First-principles data

When the BaO (100)/Al₄C₃ (0001) heterojunction is calculated with r2SCAN+rVV10 with HSE06 band edges, the valence-band edge of the film above that of the substrate is -1.64 eV and the conduction-band edge of the film above that of the substrate is -0.561 eV.

When P42/mnm ZnF2(101) on P63/mmc BaNiO3(10-10) is calculated with r2SCAN+rVV10 with HSE06 band edges, the valence-band edge of the film above that of the substrate is -2.22 eV and the conduction-band edge of the film above that of the substrate is 0.737 eV.